r2SCAN run on high-temperature Ru₂Ge₃, S_Ge center (5-fold site), 1 in 24 finished: substitution energy = 1.5 eV
LDA run on NbHf₂Te₆ (space group No. 12) (remark: doubtful: it includes the strain energy of another functional's geometry) finished: energy of formation = -0.6 eV per atom
HSE06 run on B₇N₄P₃ (space group No. 44), C_N center (site 3 of 4), 12.5% C finished: calculated gap between filled and empty levels = 0.000 eV
HSE06 run on TiZrO (space group P3m1) finished: elastic constant C33 = 340.7 GPa, elastic constant C44 = 116.3 GPa, Poisson's ratio (Hill average) = 0.245, longitudinal speed of sound in a polycrystal = 7.434 km/s, transverse speed of sound in a polycrystal = 4.319 km/s, elastic Debye temperature = 593.0 K
HSE06 run on bismuth monophosphide (BiP) (space group No. 10), neutral V_Bi center, 32-atom cell finished: density of states within about 0.4 eV of the Fermi level = 0.231 states/eV per atom
HSE06 run on GaZn₄Au₃La₂ (space group No. 115), Al_Zn center (site 1 of 3), 1 in 16 finished: density of states within about 0.4 eV of the Fermi level = 0.513 states/eV per atom
PBEsol run on BiSnAu₂ (space group No. 187) finished: elastic constant C33 = 158.8 GPa, elastic constant C44 = 24.63 GPa, Poisson's ratio (Hill average) = 0.391, longitudinal speed of sound in a polycrystal = 3.070 km/s, transverse speed of sound in a polycrystal = 1.300 km/s, elastic Debye temperature = 151.9 K
EAM (force field) run on CuPd₂Zr (space group No. 139), (100) surface plane, 5.9 Å film finished: surface energy = 1.8 J/m²
r2SCAN run on Fe₂RuScC (space group No. 123) finished: lattice constant a = 3.859 Å, lattice constant c = 4.124 Å
HSE06 run on Cu₂RbI₃ (space group No. 62), (100) surface plane, 13.9 Å film finished: calculated band gap = 3.5 eV
PBEsol run on CoPTe (space group No. 29) finished: shear modulus (Hill average) = 98.93 GPa, Young's modulus (Hill average) = 239.9 GPa, Poisson's ratio (Hill average) = 0.212, longitudinal speed of sound in a polycrystal = 6.021 km/s, transverse speed of sound in a polycrystal = 3.638 km/s
PBEsol run on Y₃Ca₃P₃TeS₂ (space group No. 8) (remark: doubtful) finished: mean electronic relative permittivity = 9.946, long-wavelength refractive index (mean over directions) = 3.154
PBEsol run on La2Co3NiSi4 (space group C222), Al substituting for Co (site 1 of 3), 1 in 9 finished: density of states within about 0.4 eV of the Fermi level = 0.763 states/eV per atom, spin polarisation near the Fermi level = -0.84 %, net spin moment of the cell = 3.852 μB, largest spin moment on one atom = 0.666 μB
SOGGA run on AcFBrI, S_F center in a sheet, 1 in 9 finished: net spin moment of the cell = 1 μB, largest spin moment on one atom = 0.342 μB
HSE06 run on TiWCr2N2 (space group P4mm), (110) surface, 6.2 Å film finished: work function = 4.0 eV
r2SCAN run on Zn₂CdMgSe₄ (space group No. 25), neutral Seᵢ center, 32-atom cell, from the pure elements finished: defect formation energy = 1.6 eV